{"compound": "monoclinic Zn2Pt2Ba3As4", "space_group": "C2/m, #12", "method": "r2SCAN meta-GGA", "G-modulus [GPa]": 25, "Young's modulus [GPa]": 63}
{"compound": "Ta2MoO6", "space_group": "P-31m", "method": "r²SCAN+U", "G-modulus [GPa]": 93, "Young's modulus [GPa]": 241}
{"compound": "orthorhombic Zr4N", "space_group": "Cmce, #64", "method": "r2SCAN meta-GGA", "G-modulus [GPa]": 64, "Young's modulus [GPa]": 162}
{"compound": "n = 2 Ruddlesden–Popper Ti2Sr3O7", "method": "r2SCAN meta-GGA", "G-modulus [GPa]": 93, "Young's modulus [GPa]": 232}
{"compound": "orthorhombic NiY2BaO5", "space_group": "Immm, #71", "method": "r2SCAN meta-GGA", "G-modulus [GPa]": 76, "Young's modulus [GPa]": 195}
{"compound": "orthorhombic ZrAsS", "space_group": "Immm, #71", "method": "r²SCAN+rVV10", "G-modulus [GPa]": 73, "Young's modulus [GPa]": 179}
{"compound": "Ca7Pd8GaTe8O48", "space_group": "P1", "method": "r2SCAN meta-GGA", "G-modulus [GPa]": 50, "Young's modulus [GPa]": 130}
{"compound": "tetragonal SnMgAg2S4", "space_group": "I-42m, #121", "method": "r²SCAN+rVV10", "G-modulus [GPa]": 14, "Young's modulus [GPa]": 38}
{"compound": "tetragonal Ga2SiSe", "space_group": "I-42d, #122", "method": "r2SCAN meta-GGA", "G-modulus [GPa]": 38, "Young's modulus [GPa]": 95}
{"compound": "Pd5TlSe", "space_group": "P4/mmm", "method": "r2SCAN meta-GGA", "G-modulus [GPa]": 35, "Young's modulus [GPa]": 98}
{"compound": "La3Cu4", "space_group": "Immm", "method": "r2SCAN meta-GGA", "G-modulus [GPa]": 14, "Young's modulus [GPa]": 38}
{"compound": "tetragonal Hf2Ge", "space_group": "I4/mcm, #140", "method": "r2SCAN meta-GGA", "G-modulus [GPa]": 102, "Young's modulus [GPa]": 247}